DFT results

| Crystal | Symmetry | Method | Bulk over shear modulus | Longitudinal sound speed [km/s] | Transverse sound speed [km/s] | Mean sound speed [km/s] | Debye temperature [K] | Minimum lattice thermal conductivity [W/(m K)] |
|---|---|---|---|---|---|---|---|---|
| orthorhombic Eu1 H2 K3 O10 Si3 | #62 | r2SCAN | 1.84 | 5.20 | 2.92 | 3.25 | 401 | 1.1 |